{"compound": "SrGa2 (strontium digallide)", "space_group": "P6/mmm, hexagonal", "system": "+3% [1-100] uniaxial strain", "method": "r2SCAN meta-GGA", "average volume per atom [Å³ per atom]": 26.2}
{"compound": "HgIn4P4Te", "space_group": "R3m, rhombohedral", "method": "HSE06 hybrid DFT", "calculated bandgap energy [eV]": 0.35}
{"compound": "In3AlSbP2As", "space_group": "Ima2, orthorhombic", "method": "DFT (PBEsol)", "average volume per atom [Å³ per atom]": 26.9}
{"compound": "BaLuCuCoO5", "space_group": "P4mm, tetragonal", "method": "r2SCAN meta-GGA", "total magnetic moment per atom [μB per atom]": 0.42}
{"compound": "Ca3V2O7", "space_group": "I4/mmm, tetragonal", "method": "DFT (PBEsol)", "remark": "doubtful", "ΔH_f [eV/atom]": -2.89}
{"compound": "SiSn", "space_group": "P-3m1, trigonal", "method": "DFT (PBEsol)", "average volume per atom [Å³ per atom]": 26.9}
{"compound": "KBi2NbO6", "space_group": "R3, rhombohedral", "method": "DFT-LDA", "average volume per atom [Å³ per atom]": 15.0}
{"compound": "Ta5CrMn6", "space_group": "Immm, orthorhombic", "method": "MACE-MPA-0 (machine-learned potential)", "remark": "without LO-TO splitting", "highest Γ-point phonon frequency [cm-1]": 266}
{"compound": "Ag4InSn2Sb", "space_group": "I4/mmm, tetragonal", "method": "DFT (PBEsol)", "average volume per atom [Å³ per atom]": 22.8}
{"compound": "Li2BaSiO4", "space_group": "I-42m", "system": "-2% biaxial strain in the (100) plane", "method": "evGW@r²SCAN", "calculated lowest direct bandgap [eV]": 7.984, "optical transition energy (median) [eV]": 14.43}
{"compound": "EuZnSbF", "space_group": "P4/nmm, tetragonal", "method": "r2SCAN meta-GGA", "remark": "doubtful: it includes the strain energy of another functional's geometry", "ΔH_f [eV/atom]": -1.92}
{"compound": "VCu3", "space_group": "Fm-3m, cubic", "method": "HSE06 hybrid DFT", "near-Fermi-level density of states (DOS, window half-width ≈ 0.2 eV) [states/eV per atom]": 0.372, "mean magnitude of the group velocity on the Fermi surface [10⁵ m/s]": 3.997, "Voigt–Reuss–Hill shear modulus [GPa]": 56.23, "Young's modulus E in the Hill approximation [GPa]": 150.8, "elastic stiffness c11 [GPa]": 181.1, "elastic stiffness c12 [GPa]": 146.7}
{"compound": "2H delafossite silver aluminum oxide", "system": "+2.4% (11-20) biaxial strain", "method": "TPSS", "calculated bandgap energy [eV]": 1.25, "experiment": "unstrained AgAlO2 (orthorhombic β, Pna21): band gap 2.95 eV"}
{"compound": "HgSnAs2", "space_group": "Cm", "method": "r2SCAN meta-GGA", "remark": "doubtful: it includes the strain energy of another functional's geometry", "configurational energy (I-42d ordering taken as zero) [meV per atom]": 51.63}
{"compound": "AgBiSb2Te4", "space_group": "Fmmm, orthorhombic", "method": "AM05", "calculated bandgap energy [eV]": 0.00}
{"compound": "Hf2Mo3Fe", "space_group": "R-3m, rhombohedral", "method": "SevenNet-l3i5 (machine-learned potential)", "bulk modulus B_0 [GPa]": 179}